Calculated properties

Cs2KIrH6 (space group Fm-3m) was studied in vdW-DF2, where its computed E_g equals 2.30 eV. V2MoRe (space group F-43m) (on the lattice of V2MoCr) was studied in PBEsol+SOC, where its computed E_g equals 0.00 eV. Within r2SCAN50, orthorhombic MgLuAlO4 (space group Imma, orthorhombic) is found to have a computed E_g of 8.44 eV. HfZr3Zn2 (space group P4mm) (on the lattice of HfZr3Cu2) was studied in PBEsol, where its computed E_g equals 0.00 eV. Sr3GeN3 (space group R-3) (on the lattice of Ca3GeN3) was studied in HSE06, where its computed E_g equals 0.74 eV. Within PBEsol, monoclinic Zn4SSeTe2 (space group Cm, monoclinic) (+1.5% uniaxial strain along [010]) is found to have a computed E_g of 0.35 eV. Within TM, Zr2AlC (space group P63/mmc) (on the lattice of Nb2AlC) is found to have a computed E_g of 0.00 eV. Within r2SCAN+rVV10, cubic PtGaGe (space group F-43m, cubic) (on the lattice of CoGaGe) is found to have a computed E_g of 0.00 eV. Within LC-ωPBE, monoclinic scandium(III) selenide (space group P2_1/m, monoclinic) is found to have a computed E_g of 6.17 eV. Experiment gives Sc2Se3 (Fddd) a band gap of 2.13 eV. tetragonal Y3Rh2Ag (space group P4/mmm, tetragonal) (on the lattice of Sc3Rh2Ag) was studied in PBEsol, where its computed E_g equals 0.00 eV. Within r2SCAN+D3(BJ), monoclinic VTi3Si2Ge2 (space group Pm, monoclinic) (on the lattice of ZrTi3Si2Ge2) is found to have a computed E_g of 0.00 eV. Mg3Hf2TiIr3Al3 (space group Imm2) (+1.5% biaxial strain in the (001) plane) was studied in HSE06, where its computed E_g equals 1.46 eV. cubic InAl3Sb4 (space group P-43m, cubic) (at 3 GPa) was studied in mBEEF, where its computed E_g equals 1.25 eV. AlN (space group P42/mnm) was studied in DD-RSH-CAM, where its computed E_g equals 6.03 eV. Experiment gives AlN (adamantine, P63mc) a band gap of 6.2 eV (300 K). Within GW (G0W0 from r2SCAN), MgAgCl3 (space group P-31m) is found to have a computed E_g of 5.42 eV. Within evGW0@PBEsol, rhombohedral calcium sulfide (space group R3m, rhombohedral) is found to have a computed E_g of 4.36 eV. Experimentally, CaS (phase not stated) has a band gap of 4.43 eV (2 K, indirect, X-Γ).